Computed values

compound, symmetry, theory, remark, net magnetization [μB/atom]
Fe16 O48 Si15 Sn1, No. 1, r2SCAN+U, -, 0.00
Cs1 Hf1 O5 V1, No. 33, DFT-r2SCAN, -, 0.00
TlCa16Si7O31F, Pm, PBE0, -, 0.00
Ni4CuGa3, Cmmm, DFT-r2SCAN, -, 0.00
Np1 O1 Te1, No. 129, DFT-r2SCAN, the magnetic order is undecided, 0.00
Al4 F15 Ir1, No. 167, DFT-r2SCAN, -, 0.00
HoNi4As2, P42/mnm, DFT-r2SCAN, 4f moments left out, 0.00
kyawthuite (bismuth antimonate), -, r2SCAN+rVV10, -, 0.00
Zr6N, P-31m, DFT-r2SCAN, -, 0.00
Al1 B6 Fe7, No. 2, DFT-r2SCAN, -, 1.04
Y4In2Se7, P21/m, r2SCAN+rVV10, -, 0.00
Be1 Zn2, No. 123, OFR2, -, 0.00
Bi1 I1 Te3 V2, No. 156, r2SCAN+D4, -, 0.00
Bi2 Ca9 Te6, No. 36, r2SCAN+rVV10, -, 0.00
Bi2O2(SO4), C2/c, DFT-HSE06, -, 0.00
MgNiH3, Pm-3m, DFT-r2SCAN, -, 0.00